Calculations on AgAlSi2As4 [I-4] (carriers: holes) with PBEsol, with HSE06's band energies yield a hole mobility from full matrix elements, along the best axis of 240 cm²/(V s), a hole mobility in the basal plane, where the crystal is tetragonal, trigonal or hexagonal of 200 cm²/(V s), a hole mobility along c, where the crystal is tetragonal, trigonal or hexagonal of 240 cm²/(V s), a weighted hole mobility, the mobility times the density-of-states mass to the power 3/2 of 160 cm²/(V s), a momentum relaxation time of holes of 74 fs and a size of the Seebeck coefficient with 10¹⁸ holes per cm³, by that model of 440 μV/K.
Calculations on rock-salt strontium monotelluride [Fm-3m] (carriers: holes) with PBEsol, with HSE06's band energies yield a hole mobility from full matrix elements, along the best axis of 44 cm²/(V s), a weighted hole mobility, the mobility times the density-of-states mass to the power 3/2 of 30 cm²/(V s), a momentum relaxation time of holes of 14 fs, a size of the Seebeck coefficient with 10¹⁸ holes per cm³, by that model of 440 μV/K, an acoustic phonons' share of the holes' resistance, to the nearest 5% of 0.00 % and a holes' density-of-states mass on HSE06's bands of 0.77 mₑ.
Calculations on TlLaS2 [R-3m] (carriers: holes) with PBEsol, with HSE06's band energies yield a hole mobility from full matrix elements, along the best axis of 85 cm²/(V s), a hole mobility in the basal plane, where the crystal is tetragonal, trigonal or hexagonal of 62 cm²/(V s), a hole mobility along c, where the crystal is tetragonal, trigonal or hexagonal of 85 cm²/(V s), a weighted hole mobility, the mobility times the density-of-states mass to the power 3/2 of 18 cm²/(V s), a momentum relaxation time of holes of 16 fs and a size of the Seebeck coefficient with 10¹⁸ holes per cm³, by that model of 350 μV/K.
With PBEsol, with HSE06's band energies, we obtain for chalcopyrite CuBTe2 (carriers: holes) a hole mobility from full matrix elements, along the best axis of 5900 cm²/(V s), a hole mobility in the basal plane, where the crystal is tetragonal, trigonal or hexagonal of 4100 cm²/(V s), a hole mobility along c, where the crystal is tetragonal, trigonal or hexagonal of 5900 cm²/(V s), a weighted hole mobility of 820 cm²/(V s), a momentum relaxation time of holes of 840 fs and a size of the Seebeck coefficient with 10¹⁸ holes per cm³, by that model of 280 μV/K.
Calculations on SiAs4S4 [I-4] (carriers: holes) with PBEsol, with HSE06's band energies yield a hole mobility from full matrix elements, along the best axis of 50 cm²/(V s), a hole mobility in the basal plane, where the crystal is tetragonal, trigonal or hexagonal of 48 cm²/(V s), a hole mobility along c, where the crystal is tetragonal, trigonal or hexagonal of 50 cm²/(V s), a weighted hole mobility, the mobility times the density-of-states mass to the power 3/2 of 39 cm²/(V s), a momentum relaxation time of holes of 22 fs and a size of the Seebeck coefficient with 10¹⁸ holes per cm³, by that model of 460 μV/K.
Calculations on wurtzite GaN [P63mc] (carriers: holes) with PBEsol, with HSE06's band energies yield a hole mobility from full matrix elements, along the best axis of 67 cm²/(V s), a hole mobility in the basal plane, where the crystal is tetragonal, trigonal or hexagonal of 67 cm²/(V s), a hole mobility along c, where the crystal is tetragonal, trigonal or hexagonal of 49 cm²/(V s), a weighted hole mobility, the mobility times the density-of-states mass to the power 3/2 of 180 cm²/(V s), a momentum relaxation time of holes of 53 fs and a size of the Seebeck coefficient with 10¹⁸ holes per cm³, by that model of 560 μV/K.
Calculations on ordered Ga0.5Al0.5Te0.5Se0.5 [P63mc] (carriers: holes) with PBEsol, with HSE06's band energies yield a hole mobility from full matrix elements, along the best axis of 140 cm²/(V s), a hole mobility in the basal plane of 140 cm²/(V s), a hole mobility along c, where the crystal is tetragonal, trigonal or hexagonal of 43 cm²/(V s), a weighted hole mobility, the mobility times the density-of-states mass to the power 3/2 of 130 cm²/(V s), a momentum relaxation time of holes of 25 fs and a size of the Seebeck coefficient with 10¹⁸ holes per cm³, by that model of 450 μV/K.
With PBEsol, with HSE06's band energies, we obtain for InGeS [P-3m1] (carriers: holes) a hole mobility from full matrix elements, along the best axis of 380 cm²/(V s), a hole mobility in the basal plane, where the crystal is tetragonal, trigonal or hexagonal of 380 cm²/(V s), a weighted hole mobility, the mobility times the density-of-states mass to the power 3/2 of 130 cm²/(V s), a momentum relaxation time of holes of 38 fs, a size of the Seebeck coefficient with 10¹⁸ holes per cm³, by that model of 350 μV/K and a holes' density-of-states mass on HSE06's bands of 0.62 mₑ.